{"compound": "hexagonal BN", "system": "N on the B site, at the measured lattice, charge -1, spin 1/2, about Cs symmetry, nucleus: B with 3 N at 1.38 to 1.48 Å, 2.84 Å from the atom with the most spin, mean of 2 alike", "method": "PBEsol on HSE06 geometries", "remark": "a lower, rearranged state exists", "isotropic ¹¹B hyperfine coupling a [MHz]": -1.22, "axial ¹¹B hyperfine coupling b (A∥ = a + 2b) [MHz]": -1.45, "quadrupole coupling eQVzz/h of ¹¹B [MHz]": 3.36, "net spin on the atom (in its Voronoi cell) [electrons]": 0.022}